rev-vdW-DF2 gives AlH2F(ads) → AlH2(ads) + F(ads) on CoAl(110) with mixed Al/Co termination (remark: this method puts whole depositions too far uphill) a reaction energy (each species adsorbed separately) of 1.35 eV. rev-vdW-DF2 predicts that C6* chain scission to 2 CCC* over Si-terminated TaSi2(10-12) (chain-C6: a chain of bare carbon atoms) (remark: not checked against measurements; the surface itself rearranges) has a reaction energy (each species adsorbed separately) of -0.22 eV. rev-vdW-DF2 gives Al(Me-amd)Cl2* → Al(Me-amd)Cl* + Cl* on the Al/Ni-terminated NiAl(110) surface (Me-amd: N,N'-dimethylacetamidinate) (remark: this method puts whole depositions too far uphill) a reaction energy (each species adsorbed separately) of 0.25 eV. RPBE//rev-vdW-DF2 predicts that the reaction Ta(CH3OH)(CH3O)(NH)* → Ta(CH3O)(NH)* + CH3OH* on N-terminated ε-TaN(10-11) (remark: this method puts whole depositions too far uphill) has a reaction energy (each species adsorbed separately) of -0.86 eV. optB88-vdW//rev-vdW-DF2 predicts that the formation of SiOC(CH3)(CHC(CH3)(O))* and I* from SiIOC(CH3)(CHC(CH3)(O))* on the IrSi(011) surface terminated by Si atoms (axes chosen so that b < a < c) (remark: not checked against measurements) has a reaction energy (each species adsorbed separately) of 0.33 eV. r²SCAN+rVV10 gives the reaction [C2F3O2]* + Hf(NMe2)4 → NMe2* + [C2F3O2]Hf(NMe2)3 (Hf(NMe2)4 = tetrakis(dimethylamido)hafnium) at a full inhibitor layer of CF3COOH (bound by CF3COOH + OH* → C2O2F3* + H2O; 3.4 per nm²), less one molecule per cell, on amorphous SiO2 with 4.1×10¹⁴ OH/cm² (supercell area of 1.45 nm²) (remark: not checked against measurements; one patch of a glass that a learned potential made; the slab has a lower form) a reaction energy (from the separated reactants to the adsorbed products) of -1.32 eV. optB88-vdW//rev-vdW-DF2 predicts that the reaction Mo(acac)* → Mo* + acac* on Mo(110) (acac: acetylacetonate) (remark: this method puts whole depositions too far uphill) has a reaction energy (each species adsorbed separately) of -0.21 eV. ωB97M-V//r²SCAN+rVV10 gives the reaction Si-H* + Ge2H6 → Si-GeH2(GeH3)* + H2 on Si(100)-(2×1), with one H on each dimer atom (1.18 nm² cell) (remark: not checked against measurements) a reaction energy (from the separated reactants to the separated products, with the product in its lowest form found) of -0.44 eV. r²SCAN+rVV10 predicts that the reaction Si-N + H2S → Si-SH + H-N of one molecule with one Si-N bond in amorphous Si3N4 (mean over 3 typical bonds) (remark: this method missed its lab check on reaction energies; a learned potential made the glass; many such bonds gave no path; at some sites the attacked bond doesn't fully break) has a reaction energy (from the free gas and the empty glass, negative if favourable) of 2.98 eV. r²SCAN+rVV10//rev-vdW-DF2 predicts that CH2CHCHCH2O(ads) → CH2CHCHCH2(ads) + O(ads) on the Rh(111) surface (remark: not checked against measurements; the slab's lower magnetic state isn't used) has a reaction energy (each species adsorbed separately) of -0.66 eV. rev-vdW-DF2//r²SCAN+rVV10 gives the ligand transfer O* + Hhfac → O-H* + hfac*, which hands hfac to a top Al atom (originally bonded to 3 O) on pristine α-Al2O3(0001) (cell area 1.37 nm²) (remark: not checked against measurements) a reaction energy (from the separated reactants to the product) of -1.94 eV and a reaction energy (from the separated reactants to the product, in the surface's lowest form found) of -2.71 eV. rev-vdW-DF2 predicts that the elementary step SiFI2* → SiFI* + I* over the silicon-terminated (021) facet of C49-phase TiSi2 (axis convention a < c < b) (remark: not checked against measurements) has a reaction energy (each species adsorbed separately) of -0.90 eV.